Simulation summary

compound; symmetry; system; method; remark; result; measured
Ta3MnIr4; Cmmm; -; r²SCAN; -; theoretical Eg 0.00 eV; -
MnSc2Mg2S6; -; thin film exposing the (110) face, about 10 Å thick (on the ordered crystal's own axes); HSE06; -; ionization potential 5.84 eV; -
(010) monoclinic Zn3SSe2 surface; Cc, #9; 17.6 Å film; HSE06; -; ionization potential 6.39 eV; -
orthorhombic CaO4Cl2; Ccce, #68; 2D sheet, 1 layer; rVV10; -; electron affinity (EA) 2.29 eV; -
tetragonal Cs4Cl3Br; I4/mmm, #139; -; MACE-MPA-0 (machine-learned potential); -; enthalpy of formation -2.03 eV/atom; -
AuLa; -; thin film exposing the (001) face, about 9 Å thick, with Cu for the outermost Au; r²SCAN; -; density of electronic states g(E) within roughly 0.2 eV on either side of the Fermi level 0.918 states/eV per atom; -
Ta2O5; Cmcm; neutral Ta vacancy, 42-atom cell; PBEsol; doubtful: the cell isn't fully relaxed; "M_tot per cell 1 μB; largest local spin magnetic moment μ_spin 0.458 μB"; -
La6Al2O; Fm-3m; neutral La vacancy, 36-atom cell; r²SCAN; -; density of electronic states g(E) within roughly 0.4 eV on either side of the Fermi level 0.965 states/eV per atom; -
(111) cubic vanadium surface; Fd-3m, #227; 9.9 Å film; PBEsol; -; γ_surf 3.06 J/m2; V (bcc, Im-3m): mean surface energy = 2.5 J/m²
orthorhombic BiIn2RuO8; Cmmm, #65; Ru_In^{0}, 24-atom cell; r²SCAN; doubtful; "density of electronic states g(E) within roughly 0.4 eV on either side of the Fermi level 0.197 states/eV per atom; spin polarization near the Fermi level -21.70 %"; -
Ba2Pt4Ga3Sb; C222; -; r²SCAN; doubtful: the cell may not be fully relaxed; "a-axis length 6.512 Å; lattice constant b 6.528 Å"; -
rhombohedral Ga4BAs3Sb2; R3m, #160; V_As^{0} (site 1 of 3), 40-atom cell; BEEF-vdW; doubtful: the moment doesn't fit the electron count, so bands are partly filled on this k-mesh; "M_tot per cell 0.556 μB; largest local spin magnetic moment μ_spin 0.086 μB"; -
(110) tetragonal Zn4PtLa5 surface; P4/mmm, #123; 10.4 Å film; HSE03; -; theoretical Eg 0.00 eV; -
ZnCoIr2; -; thin film exposing the (110) face, about 8 Å thick, with Fe for the outermost Co; LDA; -; "density of electronic states g(E) within roughly 0.2 eV on either side of the Fermi level 1.084 states/eV per atom; spin polarization near the Fermi level -14.46 %; largest local spin magnetic moment μ_spin 2.739 μB"; -
(11-20) trigonal Al3InAs2Sb2 surface; P3m1, #156; 10.6 Å film; PBEsol; -; γ_surf 0.44 J/m2; -
(001) monoclinic germanium dioxide surface; C2/m, #12; 6.0 Å film; SOGGA; doubtful: it includes the strain energy of another functional's geometry; γ_surf 0.61 J/m2; -
(100) orthorhombic CoMo2B2 surface; Immm, #71; 7.9 Å film; PBEsol; doubtful: the cells may differ in a second way, such as a distortion that only some of them made, so their differences needn't come from the stated change; work function 4.65 eV; -
(001) monoclinic Ca2Sr5 surface; C2/m, #12; 9.1 Å film; rev-vdW-DF2; doubtful: it includes the strain energy of another functional's geometry; γ_surf 0.48 J/m2; -
tetragonal Sn2CdBeP4; I-4, #82; -; PBEsol; -; enthalpy of formation -0.13 eV/atom; -
cubic PbPd2Dy; Fm-3m, #225; -; PBEsol; -; "density of electronic states g(E) within roughly 0.4 eV on either side of the Fermi level 1.785 states/eV per atom; spin polarization near the Fermi level -72.58 %; largest local spin magnetic moment μ_spin 4.651 μB"; -
tetragonal AlPd3; P4/mbm, #127; -; TM; -; V/N 14.4 Å³ per atom; -
Fe3As; Pm-3m; -; HSEsol; -; theoretical Eg 0.00 eV; -
(100) tetragonal GaCuPd surface; I4mm, #107; 4.6 Å film; r²SCAN; -; γ_surf 1.49 J/m2; -
Ni7Zn3; C2/m; (100) surface, 12.4 Å film; HSE12s; doubtful: the run may have ended in a false, metastable or unconverged electronic or spin state; magnetic moment 0.64 μ_B/atom; -